DD-RSH-CAM gives orthorhombic SrO₂ in Immm, orthorhombic a computed band gap of 6.57 eV.